[r2SCAN+rVV10] Si(100)-(2×1) with the dangling bond of every dimer atom saturated by one Cl, surface Cl atom (bonded to Si of the adsorbate; 1.7 Å above the adsorbate-free surface's top heavy atom) beside reacted SiF2 (turned into ClF2Si (with Cl from the slab, on Si)), adsorbate coverage of 0.85 per nm² (remark: other products may be lower): Cl–Si(ads) bond length = 2.02 Å